First-principles data

PBEsol run on BeMg2SeS2 [Cm] finished: average volume per atom = 20.7 Å³/atom
PBEsol run on TaSnSSe3, bismuth at the selenium position (next to 1 Sn and 2 Ta) in a sheet, with 16.7% bismuth (remark: doubtful) finished: E_vac − EF = 4.97 eV
rVV10 run on ordered ZrSe1.5Te0.5 [Cm] finished: average volume per atom = 27.6 Å³/atom
r2SCAN run on Y6Au5Sn(010) slab [Cmmm], 15.2 Å thick layer finished: DOS near EF (about ±0.2 eV) = 0.527 states/eV per atom